DFT (r2SCAN) gives vanadium(II) oxide [R-3] a bulk modulus K of 159 GPa.

r2SCAN+rVV10 gives Be3SiAs2Se2 [Pmc21] a volumetric mass density of 4.19 g cm⁻³, a decomposition energy (negative if stable) of 20 meV atom⁻¹ and a cohesive energy Ec of 4.10 eV per atom.